Compound	Space group	System	Method	Result
SrAl2Ge2	P-3m1	-	PBE	N(E) within ~0.2 eV of E_F 0.117 states/eV per atom; free-carrier plasma energy averaged over all directions 1.572 eV; Drude ħω_p (ab-plane component) 1.801 eV; ω_p ∥ c 0.964 eV; (ρλ)_avg over directions 93.62 10⁻¹⁶ Ω m²; (ρλ)_ab 74.08 10⁻¹⁶ Ω m²
CoPtAl2	P2/m	+1.5% shear strain between [100] and [010]	PBEsol	theoretical bandgap 0.00 eV
orthorhombic ordered Hf₀.₅Zr₀.₅O₂	Cmmm	under biaxial strain of -1% in the (001) plane	PBEsol	minimum optical phonon frequency ω_min at the Γ point (imaginary modes negative) 98.06 cm^-1; direction-averaged optical dielectric constant 4.951; directionally averaged long-wavelength refractive index 2.225
trigonal ordered Ga₀.₅Al₀.₅P	P3m1	+1.6% axial strain in the [0001] direction	BLYP	effective mass of electrons 0.12 m₀
monoclinic HfSn₂GeO₈	P2/m	-	PBE	theoretical minimum vertical band gap 1.238 eV
rhombohedral ordered FeSn₀.₂₅Si₀.₇₅	R3	+1% uniaxial deformation along [0001], cell otherwise fixed	PBE	magnetic moment 0.51 μ_B/atom
trigonal ordered GaSe₀.₂₅S₀.₇₅	P3m1	under biaxial strain of -1.6% in the (0001) plane	LDA	mean atomic volume 21.0 Å³ per atom
In2Ga5P7	R3m	-	PET-OMAD-S+D3(BJ) (machine-learned potential)	bulk modulus B_0 79 GPa
tetragonal MgScS₂I	I4̄m2	-	PET-MAD-S 1.6+D3(BJ) (machine-learned potential)	mean atomic volume 26.4 Å³ per atom
tetragonal SnAu₃	I4/mmm	-	PBEsol	elastic modulus C13 123.6 GPa; elastic modulus C33 153.5 GPa; elastic modulus C44 18.97 GPa; Poisson's ratio (Voigt–Reuss–Hill average) 0.467; isotropic aggregate V_P 2.961 km/s; speed of sound (shear waves, polycrystal) 0.742 km/s
tetragonal CuMnSb	I4̄m2	-	PBE	cell length a 4.319 Å; cell length c 6.054 Å; density 7.065 g/cc; average nearest-neighbor distance 2.637 Å; distance from copper to the closest atom in its first coordination shell 2.637 Å; maximum distance from Cu to its first-shell neighbors 2.637 Å
rhombohedral nickel monoxide	R3̄m	under biaxial strain of +1.5% in the (0001) plane	PET-OMat-S (machine-learned potential)	E_strain 3.906 meV atom⁻¹; average in-plane stress (tensile positive) 4.541 GPa